transition-state theory on HSE06-D3(BJ)//r2SCAN+rVV10 gives the reaction O-H* + Ru(C6H6)(chd) → O-Ru(chd)(C6H6·H)* (Ru(C6H6)(chd) = (benzene)(1,3-cyclohexadiene)ruthenium) on methylated a-SiO$_2$ slab modeling SiOCH, bearing 2.8 Si-CH$_3$ groups and 1.4 OH groups per nm² (1.45 nm² supercell, gas pressure 10 Pa) (remark: r2SCAN+rVV10 missed its lab check on sticking probabilities; a higher saddle may lie on the way; a lower path may exist; one patch of a glass that a learned potential made; the slab may have a lower form; with estimated vibrations) a log10[k(250 °C)/s⁻¹] for the adsorbed precursor state reacting of -4.4.

HSE06 ΔSCF on r2SCAN geometries gives a metal with a share of the trapped electrons at an O vacancy holding one H (charge -1; with two electrons trapped on metals) in amorphous multicomponent oxide with In, Ga and Zn cations in a mole ratio of 1:1:2 (remark: not checked against measurements; a learned potential made the glass; most sites may ionize in a larger cell; most sites include a lasting rearrangement of the glass; most sites are probably less stable than at charge +1) a 1σ width of the In 3d core-level shift (CLS) distribution for the 14 sites where that species is In of 0.29 eV.

RPBE gives LuIr3B2 (space group P6/mmm) (remark: not checked against measurements; the lattice has imaginary phonons at 295 K in one or more functionals) a ballistic conductance per unit area across the (0001) plane of 0.717 ×10¹⁵ S/m², a ballistic conductance per unit area across the (10$\bar{1}$0) plane of 0.317 ×10¹⁵ S/m², a ballistic conductance per unit area across the (11$\bar{2}$0) plane of 0.320 ×10¹⁵ S/m², a ballistic conductance per unit area across the (10$\bar{1}$1) plane of 0.642 ×10¹⁵ S/m² and a mean ballistic G/A, averaged over all planes of 0.491 ×10¹⁵ S/m².

RPBE//rev-vdW-DF2 predicts that HCl* → Cl* + H* on Si-terminated Mo$_5$Si$_3$(110) (remark: not checked against measurements) has a reaction energy relative to isolated adsorbed species, without coadsorbate interactions of -1.59 eV.

r2SCAN gives an interstitial O atom (O$_\text{i}$) in platinum (Pt) (space group No. 225) (most favorable position, O 4-fold coordinated by Pt) (remark: run without spin, though r2SCAN would give the crystal moments) a minimum O-Pt distance of 2.00 angstrom and an O offset from the nearest ideal Pt position of 1.71 angstrom.

PBEsol predicts that the Zr adatom on Al-terminated D023 Al3Zr(103) (bulk-terminated, minimum-surface-energy termination) (remark: the same calculation in r2SCAN missed its lab check on pure metals' adatoms; its lowest form is Zr on Al's site plus Al adatom; a lower path may exist; a lower form of the defect may exist; uses lower magnetic states in which it wasn't relaxed; this ideal face wouldn't be stable in equilibrium) has a migration energy E$_m$ for motion across [010] of 1.98 eV, a diffusion activation energy normal to [010], including the defect formation energy, for the stoichiometric crystal at 300 °C of 3.02 eV and an E‡ for migration at right angles to [010], relative to the unreconstructed defect configuration of 1.83 eV.

optB88-vdW//rev-vdW-DF2 predicts that the decomposition of adsorbed MoCl to Mo and Cl adatoms on Mo(321) precovered with 16.2 × 10¹⁴ Si atoms/cm² (periodic surface cell of 1.11 square nanometres) (remark: this method puts whole depositions too far uphill; the surface itself rearranges; the layer rearranges into a higher form than its reference, and a lower one may exist) has a reaction energy relative to isolated adsorbed species, without coadsorbate interactions of 0.19 eV.

r2SCAN on PBEsol geometries predicts that boron atoms randomly occupying carbon lattice sites in tantalum carbide (TaC) (space group No. 225) (c = 12.0/100 per lattice site, or 24% relative to C sites only) has a density of states at the Fermi level of 0.27 states/(eV atom).